compound  functional  remark  migration energy of the Zn–vacancy pair on Cu sites along [001] [eV]  migration energy of the Zn–vacancy pair on Cu sites along [1-30] [eV]  E<sub>m</sub> of the Zn interstitial/interstitialcy along [001] [eV]
diffusion of Zn along the fcc Cu Σ5 (310)[001] symmetric tilt GB  PBEsol  the same calculation in r2SCAN missed its lab check  0.68  0.78  0.50